DFT results

| Crystal | Space group | Functional | Result |
|---|---|---|---|
| Sn₂Ge₈Se₃S₃Te₄ | Amm2, orthorhombic | DFT (r2SCAN) | ρ 5.476 g/cm3; average nearest-neighbour interatomic distance 2.632 Å; cell length a 5.815 Å; b-axis lattice constant 5.815 Å; unit-cell edge length c 29.81 Å; mean nearest-neighbour (NN) separation for selenium 2.557 Å |
| Cu₃ZnMg₂Sr₂Si₄ | Cm, monoclinic | DFT (PBEsol) | ρ 4.511 g/cm3; average nearest-neighbour interatomic distance 2.577 Å; cell length a 16.26 Å; b-axis lattice constant 4.152 Å; unit-cell edge length c 7.201 Å; conventional unit cell angle β 116.2 degrees |
| Pd₂CoSe₄ | C2/m, monoclinic | DFT (r2SCAN) | ρ 7.712 g/cm3; average nearest-neighbour interatomic distance 2.448 Å; cell length a 12.37 Å; b-axis lattice constant 3.654 Å; unit-cell edge length c 6.369 Å; conventional unit cell angle β 118.5 degrees |
| In₃MgLa₃Sr | R3m, rhombohedral | DFT (r2SCAN) | ρ 5.690 g/cm3; average nearest-neighbour interatomic distance 3.365 Å; cell length a 5.642 Å; unit-cell edge length c 27.73 Å; average distance between La and its 8 nearest neighbours 3.442 Å; average distance between Sr and its 8 nearest neighbours 3.539 Å |
| PdPtOCl2 | C2/c | DFT (r2SCAN) | ρ 6.312 g/cm3; average nearest-neighbour interatomic distance 2.144 Å; cell length a 9.095 Å; b-axis lattice constant 9.145 Å; unit-cell edge length c 6.641 Å; conventional unit cell angle β 132.3 degrees |
| ZrMo6P4 | P-6m2 | DFT (PBEsol) | ρ 8.204 g/cm3; average nearest-neighbour interatomic distance 2.480 Å; cell length a 7.553 Å; unit-cell edge length c 3.240 Å; average distance between Mo and its 4 nearest neighbours 2.456 Å |
| FrAgSnCl5F | P1 | hybrid DFT (HSE06) | ρ 3.607 g/cm3; average nearest-neighbour interatomic distance 2.426 Å; cell length a 6.629 Å; b-axis lattice constant 6.784 Å; unit-cell edge length c 7.511 Å; mean nearest-neighbour (NN) separation for fluorine 1.974 Å |
| Mo₃VHf₂Si₃ | Amm2, orthorhombic | DFT (r2SCAN) | ρ 9.215 g/cm3; average nearest-neighbour interatomic distance 2.562 Å; cell length a 3.351 Å; b-axis lattice constant 11.99 Å; unit-cell edge length c 6.994 Å; average distance between Hf and its 11 nearest neighbours 2.864 Å |
| Ta₇ZrC₄ | P3m1, trigonal | DFT (r2SCAN) | ρ 13.74 g/cm3; average nearest-neighbour interatomic distance 2.201 Å; cell length a 6.264 Å; unit-cell edge length c 4.999 Å; average distance between Ta and its 3 nearest neighbours 2.195 Å; average distance between Zr and its 3 nearest neighbours 2.281 Å |
| Tl₃Rb₆AsP₂ | C2, monoclinic | DFT (r2SCAN) | ρ 4.510 g/cm3; average nearest-neighbour interatomic distance 3.146 Å; cell length a 10.21 Å; b-axis lattice constant 13.22 Å; unit-cell edge length c 6.934 Å; conventional unit cell angle β 96.55 degrees |
| Au₆Rh₂Ti | Immm, orthorhombic | DFT (r2SCAN) | ρ 16.09 g/cm3; average nearest-neighbour interatomic distance 2.682 Å; cell length a 4.148 Å; b-axis lattice constant 8.344 Å; unit-cell edge length c 8.563 Å; average distance between Rh and its 12 nearest neighbours 2.877 Å |
| Ga₂AlSi₃P₃ | Cm, monoclinic | hybrid DFT (HSE06) | ρ 3.113 g/cm3; average nearest-neighbour interatomic distance 2.330 Å; cell length a 6.668 Å; b-axis lattice constant 11.55 Å; unit-cell edge length c 9.774 Å; conventional unit cell angle β 103.2 degrees |